We ran r2SCAN meta-GGA on strontium hafnate (SrHfO3) (space group No. 63) and found that its energy relative to the P4/mbm structure is -7.41 meV/atom.

We ran DFT (PBEsol) on cubic double perovskite Sr2GaSbO6 and found that its energy relative to the P4/mbm structure is -5.43 meV/atom.